Calculated properties

1. MgAl2Te4 in I-42m: r²SCAN electronic permittivity 6.39
2. Th2AsO5F in P-1: r²SCAN electronic permittivity 3.66
3. Rb3YF6 in I4/mmm: HSE06 electronic permittivity 1.81, lowest optical vibration at Γ -101 cm⁻¹, highest vibration at Γ, with the longitudinal shift 481 cm⁻¹
4. ZrNI in Cc: r²SCAN electronic permittivity 5.81